Calculated properties

We ran r2SCAN+rVV10 on CaLa2Sb2 (calcium lanthanum antimonide) (P4/mbm) and found that its imaginary part of the interband dielectric function at 0.5 eV is 14, its imaginary part of the interband dielectric function at 0.75 eV is 15, its imaginary part of the interband dielectric function at 1 eV is 15, its imaginary part of the interband dielectric function at 1.25 eV is 13, its imaginary part of the interband dielectric function at 1.5 eV is 12 and its imaginary part of the interband dielectric function at 2 eV is 11.

When Ta5Nb4Pd intermetallic (P4/mmm) is calculated with r2SCAN, the imaginary part of the interband dielectric function at 3 eV is 16 and the imaginary part of the interband dielectric function at 5 eV is 18.

We ran r2SCAN on Sr2PdAl3 intermetallic (P63/mmc) and found that its imaginary part of the interband dielectric function at 3 eV is 11 and its imaginary part of the interband dielectric function at 5 eV is 6.4.

When Co2Pt3Cu (P4/mmm) is calculated with r2SCAN, the imaginary part of the interband dielectric function at 3 eV is 14 and the imaginary part of the interband dielectric function at 5 eV is 5.5.